Simulation summary

DD-PBE0 on HSE06 geometries run on h-BN (P63/mmc), O on N's site next to interstitial H, at the measured lattice, charge +1, spin 1/2, about Cs symmetry finished: integrated spin density summed over all B sites = 0.10 electrons, integrated spin density summed over all H sites = 0.35 electrons, integrated spin density summed over all N sites = 0.51 electrons, integrated spin density summed over all O sites = 0.04 electrons